First-principles data

compound & symmetry & system & functional & valence angle ∠(Si–H–Zn) [deg] \\
\hline
diamond cubic Si & Fd-3m & Zn on Si's site next to interstitial H, charge -1, Cs symmetry, atom: the defect's H, with 1 Si and 1 Zn as neighbours & r2SCAN & 148 \\